SOGGA run on MgHgTe2 (P-4m2) finished: mean atomic volume = 33.6 Å³/atom